Calculated properties

- Co6GaAl5 [Cmmm]: PBEsol+DMFT largest lasting moment of a d shell in the paramagnet 0.155 μB, largest instantaneous moment of a d shell 1.329 μB, mass enhancement of the quasiparticles 1.398
- CoPtBr6 [C2/m], spins alternating (010) planes: DFT (LDA) largest spin moment on one atom 2.293 μB